First-principles data

formula, space group, functional, volume [Å^3/atom]
tetragonal Y2O2Te, I4/mmm, DFT (PBE), 19.4
hexagonal SiSn, P63mc, DFT (r2SCAN), 27.2